Simulation summary

crystal; symmetry; method; bulk modulus B [GPa]
IrZn; Pm-3m; PET-OMat-S (machine-learned potential); 204